We ran HSE12 on Al4P2AsSb (Amm2) (-1.5% biaxial strain in the (001) plane) and found that its calculated direct gap Eg,dir is 1.428 eV.

We ran DD-r²SCANH on O4PtSi (I4_1md) and found that its calculated direct gap Eg,dir is 3.509 eV.